crystal  space group  functional  avg. Im ε$_{inter}$ for λ from 800 to 2500 nm
Pt$_5$CuAg$_2$  I4/mmm  r²SCAN  69